## Fe2LaKO6 (P4/mmm)
HSE results
remark: doubtful
spin polarization near the Fermi level: 99.66 %

## Re2Hf (P6_3/mmc)
GGA-PBEsol results
density of states N(E) averaged over approximately EF ± 0.4 eV: 0.857 states/eV per atom

## Ir3Ru3V2 (P-6m2), neutral vanadium-on-ruthenium antisite defect, 24-atom supercell, elemental reference states
HSE results
remark: doubtful: it includes the strain energy of another functional's geometry
formation enthalpy: -1.14 eV

## Ir4WV3 (Imm2)
GGA-PBEsol results
density of states N(E) averaged over approximately EF ± 0.4 eV: 0.696 states/eV per atom
mixing enthalpy with respect to Cmmm VIr and Cmmm WIr: 14.34 meV/atom

## In3GaTe4 (Cm)
HSE06+D3 results
average volume per atom: 35.0 Å³/atom

## D022 TiAl3 (I4/mmm), As substituting for Al (site 1 of 2), 1 in 27
r²SCAN results
density of states N(E) averaged over approximately EF ± 0.4 eV: 0.355 states/eV per atom

## ZnCd2SeTe2 (Cmc2_1), (100) facet, 6.6 Å slab
sX-LDA results
calculated electronic band gap: 2.20 eV

## Sc3BiS6 (P21/m), (010) surface, 5.6 Å film
GGA-PBEsol results
ionization energy: 6.16 eV

## Sr4OCl6 (P6_3mc), potassium replacing strontium (KSr) (10-fold site), site fraction 1/16
GGA-PBEsol results
calculated widest band gap in the vicinity of the Fermi level: 4.742 eV
calculated HOMO-LUMO gap: 0.000 eV

## D019 SnTi3, manganese replacing tin (MnSn), 16.7% Mn doping
HSE results
spin polarization near the Fermi level: 5.20 %
total spin magnetic moment of the cell: 4.607 Bohr magnetons
maximum atom-resolved spin moment: 4.284 Bohr magnetons

## LaIr2Al3 (Cmcm)
r2SCAN+SOC results
density of states N(E) averaged over approximately EF ± 0.4 eV: 0.445 states/eV per atom

## ScYSe2 (P4/mmm), tellurium replacing selenium (TeSe) (next to 2 Sc and 4 Y), site fraction 1/16
HSE results
density of states N(E) averaged over approximately EF ± 0.4 eV: 0.498 states/eV per atom